Calculated properties

formula	symmetry	method	hole mass (harmonic mean over directions) [m_e]
LaGeO2Br	I4mm	r²SCAN	1.477